Computed values

## LiWN2 [P63/mmc], no spin
r2SCAN results
shear modulus: 80 GPa
Young's modulus: 208 GPa

## Li₂MgZrO₄ [P2/c]
the RPA on formation and cohesion (on PBEsol's orbitals) results
cohesive energy by the RPA: 5.43 eV per atom